Compound & Symmetry & System & Method & Result \\
\hline
WSbBi & I4/mmm, #139 & uniaxial [001] strain of +1.6%, laterally clamped & SCAN & D(E) averaged from about 0.2 eV below to about 0.2 eV above EF 0.408 states/eV per atom \\
Co₃Cu₃Sn₂ & Pm, #6 & - & BEEF-vdW & D(E) averaged from about 0.2 eV below to about 0.2 eV above EF 0.671 states/eV per atom; electron spin polarization in an energy window around EF -9.70 %; max. atomic spin moment ms 0.598 μ_B \\
Ti₂Cr₂C₃ & R3m, #160 & - & PBEsol & D(E) averaged from about 0.2 eV below to about 0.2 eV above EF 0.690 states/eV per atom; electron spin polarization in an energy window around EF 9.99 %; max. atomic spin moment ms 0.231 μ_B \\
Co6BGa2 & P-62m & - & r2SCAN & D(E) averaged from about 0.2 eV below to about 0.2 eV above EF 0.886 states/eV per atom; electron spin polarization in an energy window around EF -75.87 %; max. atomic spin moment ms 1.664 μ_B \\